crystal; case; theory; remark; result
reaction of [Ge(OH)₆]²⁻ with C₉H₇NO in water to give [Ge(C₉H₆NO)(OH)₅]²⁻ and H₂O; ligand, in any protonation state: 8-hydroxyquinolinate; ωB97M-V/C-PCM//B3LYP-D4 with no outer waters; not checked against measurements, and ωB97M-V/SMD's mean absolute error on binding constants is 9.3 log units; log10(Keq) at T = 25 °C 0.4
ligand-exchange equilibrium [Te(HPO₄)(OH)₅]⁻ + H₃PO₄ ⇌ [TeO(H₂PO₄)₂(OH)₃]⁻ + H₂O in water; ligand, in any protonation state: phosphate; r2SCAN-D4/SMD//B3LYP-D4 with no outer waters; not checked against measurements, and ωB97M-V/SMD's mean absolute error on binding constants is 9.3 log units; log10(Keq) at T = 25 °C 2.2
the aqueous equilibrium [Ru(OH)4(H2O)2] + H3PO4 ⇌ [Ru(H2PO4)(OH)3(H2O)2] + H2O; ligand, in any protonation state: phosphate; r2SCAN-D4/SMD//B3LYP-D4 with 12 explicit outer waters; not checked against measurements, and ωB97M-V/SMD's mean absolute error on binding constants is 2.5 log units; log10(Keq) at T = 25 °C -1.4
formation of [Hf(C₆H₄O₂)₂(OH)₂]²⁻ and 2 H₂O from [Hf(C₆H₄O₂)(OH)₄]²⁻ and C₆H₆O₂ in aqueous solution; ligand, in any protonation state: catecholate; ωB97M-V/SMD//B3LYP-D4 with no outer waters; not checked against measurements, and ωB97M-V/SMD's mean absolute error on binding constants is 9.3 log units; "log10(Keq) at T = 25 °C 9.4; standard-state reaction Gibbs free energy (25 °C) -53.4 kJ mol⁻¹"
aqueous ligand substitution [Pt(OH)₄(H₂O)₂] + C₅H₈O₂ → [Pt(C₅H₇O₂)(OH)₃(H₂O)₂] + H₂O; ligand, in any protonation state: acetylacetonate; ωB97M-V/SMD//B3LYP-D4 with 12 explicit outer waters; not checked against measurements, and ωB97M-V/SMD's mean absolute error on binding constants is 2.5 log units; "log10(Keq) at T = 25 °C 8.8; standard-state reaction Gibbs free energy (25 °C) -50.0 kJ mol⁻¹"
reaction of [TiO(C₃H₂O₄)(OH)₂]²⁻ with C₃H₄O₄ in water to give [Ti(C₃H₂O₄)₂(OH)₂]²⁻ and H₂O; ligand, in any protonation state: malonate; r2SCAN-D4/SMD//B3LYP-D4 with 12 explicit outer waters; not checked against measurements, and ωB97M-V/SMD's mean absolute error on binding constants is 2.5 log units; log10(Keq) at T = 25 °C 10.3
substitution of C₆H₆O for H₂O in aqueous [Zr(OH)₂(H₂O)₆]²⁺ to form [Zr(C₆H₅O)(OH)(H₂O)₆]²⁺; ligand, in any protonation state: phenolate; PBE0-D3(BJ)/SMD//B3LYP-D4 with 12 explicit outer waters; not checked against measurements, and ωB97M-V/SMD's mean absolute error on binding constants is 2.5 log units; log10(Keq) at T = 25 °C 2.0
complexation of aqueous WO(OH)₃(H₂O)₂ by C₂H₂O₄ to form WO(C₂O₄)(OH)(H₂O)₂ plus 2 H₂O; ligand, in any protonation state: oxalate; PBE0-D3(BJ)/SMD//B3LYP-D4 with 12 explicit outer waters; not checked against measurements, and ωB97M-V/SMD's mean absolute error on binding constants is 2.5 log units; log10(Keq) at T = 25 °C 7.0